DFT results

ωB97M-V/C-PCM//B3LYP-D4 predicts that the aqueous cleavage of the Si-Si bond of SiH(OSiH3)2-SiH3 (a cluster model of silicon's native oxide) by HF (microsolvated by 3 extra waters, 1 mol/L etchant, associative route) (remark: this method missed its lab check; the change with temperature is unreliable) has a log10 of the reaction rate per bond in 1/s from the Eyring equation at 80 °C with 1 M etchant of -4.2.

PBE0-D3(BJ)/SMD//B3LYP-D4 gives Ge–Si oxidation by HO$_{2}$⁻(aq) in SiGe modeled as the GeHF$_{2}$-SiH$_{3}$ cluster (stepwise oxidation mechanism, 3 additional explicit waters, etchant concentration 1 mol/L) (remark: this method missed its lab check; the change with temperature is unreliable; ωB97M-V's barriers for Ge and SiGe are far above those from measured etch rates) a log10 of the reaction rate per bond in 1/s from the Eyring equation at 80 °C with 1 M etchant of 4.6.

r2SCAN-D4/SMD//B3LYP-D4 predicts that the aqueous oxidation of the Si-Si bond of SiH2(OH)-Si(SiH3)2GeH3 (a cluster model of SiGe) by HO2⁻ (stepwise oxidation mechanism, 3 additional explicit waters, etchant concentration 1 mol/L) (remark: this method missed its lab check; the change with temperature is unreliable) has a log10 of the reaction rate per bond in 1/s from the Eyring equation at 80 °C with 1 M etchant of 8.4.

ωB97M-V/C-PCM//B3LYP-D4 predicts that Si–Si bond scission in SiH$_{2}$(OH)-Si(SiH$_{3}$)$_{2}$GeH$_{3}$ (SiGe cluster model) by aqueous F⁻ (microsolvated by 3 extra waters, 1 mol/L etchant, associative route) (remark: this method missed its lab check; the change with temperature is unreliable) has a log10 of the reaction rate per bond in 1/s from the Eyring equation at 80 °C with 1 M etchant of 6.5.

PBE0-D3(BJ)/SMD//B3LYP-D4 gives the aqueous cleavage of the Ge-F bond of Ge(OH)3-F by H2O2 (keeping its O-O bond) (microsolvated by 3 extra waters, 1 mol/L etchant, associative route) (remark: this method missed its lab check; the change with temperature is unreliable) a log10 of the reaction rate per bond in 1/s from the Eyring equation at 80 °C with 1 M etchant of 3.8.

DLPNO-CCSD(T)/CBS//B3LYP-D4 plus ωB97M-V/SMD solvation predicts that the aqueous oxidation of the Si-C bond of Si(OH)3-CH3 (a cluster model of a low-k organosilicate) by HO2⁻ (stepwise oxidation mechanism, 3 additional explicit waters, etchant concentration 1 mol/L) (remark: this method missed its lab check; the change with temperature is unreliable) has a log10 of the reaction rate per bond in 1/s from the Eyring equation at 80 °C with 1 M etchant of -3.2.

ωB97M-V/C-PCM//B3LYP-D4 predicts that the aqueous cleavage of the Hf-N bond of Hf(NH2)3-NHHf(NH2)3 (a cluster model of a nitrogen-rich nitride of Hf) by H3PO4 (3 additional explicit waters, etchant concentration 1 mol/L, via initial coordination of the entering group to the metal) (remark: this method missed its lab check; the change with temperature is unreliable; another path, with a much lower barrier, may be taken instead; the metal has fewer neighbors than in many solids, so may react far more easily than its film; the metal may hold too few waters; ωB97M-V's barriers on metals are below measured ones; forms with a further bridge, which can be much lower, were left out) has a log10 of the reaction rate per bond in 1/s from the Eyring equation at 80 °C with 1 M etchant of 2.5 and a log10 of the reaction rate per bond in 1/s from the Eyring equation at 160 °C with 1 M etchant of 4.5.

ωB97M-V/C-PCM//B3LYP-D4 predicts that HF-induced splitting of Y(OH)F(H$_{2}$O)-OY(OH)$_{2}$(H$_{2}$O) (Y$_{2}$O$_{3}$ model cluster) at its Y–O bond under aqueous conditions (3 additional explicit waters, etchant concentration 1 mol/L, via initial coordination of the entering group to the metal) (remark: this method missed its lab check; the change with temperature is unreliable; another path, with a much lower barrier, may be taken instead; the metal has fewer neighbors than in many solids, so may react far more easily than its film; the metal may hold too few waters; ωB97M-V's barriers on metals are below measured ones; forms with a further bridge, which can be much lower, were left out) has a log10 of the reaction rate per bond in 1/s from the Eyring equation at 80 °C with 1 M etchant of 1.9.

DLPNO-CCSD(T)/CBS//B3LYP-D4 plus ωB97M-V/SMD solvation gives the Si–H bond-breaking reaction of silicon with HF in aqueous media (cluster model: SiH$_{2}$(SiH$_{3}$)–H) (reactants plus 3 explicit H2O, etchant conc. 1 M, direct non-adduct route) (remark: this method missed its lab check; the change with temperature is unreliable) a log10 of the reaction rate per bond in 1/s from the Eyring equation at 80 °C with 1 M etchant of -3.6.

r2SCAN-D4/SMD//B3LYP-D4 predicts that the scission of the Si-N bond of Si(NH$_{2}$)$_{2}$(OH)-NH$_{2}$ (a Si3N4 model cluster) by OH⁻ in aqueous solution (microsolvated by 3 extra waters, 1 mol/L etchant, associative route) (remark: this method missed its lab check; the change with temperature is unreliable; ωB97M-V's Si-N barriers are far below those from measured etch rates) has a log10 of the reaction rate per bond in 1/s from the Eyring equation at 80 °C with 1 M etchant of 2.2.

PBE0-D3(BJ)/SMD//B3LYP-D4 predicts that Ge–Ge bond scission in Ge(SiH$_{3}$)$_{2}$(OH)-GeH$_{3}$ (SiGe cluster model) by aqueous F⁻ (reactants plus 3 explicit H2O, etchant conc. 1 M, direct non-adduct route) (remark: this method missed its lab check; the change with temperature is unreliable; ωB97M-V's barriers for Ge and SiGe are far above those from measured etch rates) has a log10 of the reaction rate per bond in 1/s from the Eyring equation at 80 °C with 1 M etchant of -7.9.

PBE0-D3(BJ)/SMD//B3LYP-D4 gives the aqueous oxidation of the Ge-Ge bond of GeH(SiH3)2-GeH3 (a cluster model of SiGe) by H2O2 (3 further explicit waters, etchant at 1 mol/L, one-step oxidation) (remark: this method missed its lab check; the change with temperature is unreliable; B3LYP-D4 and ωB97M-V disagree, so the saddle may be misplaced; ωB97M-V's barriers for Ge and SiGe are far above those from measured etch rates) a log10 of the reaction rate per bond in 1/s from the Eyring equation at 80 °C with 1 M etchant of -12.2.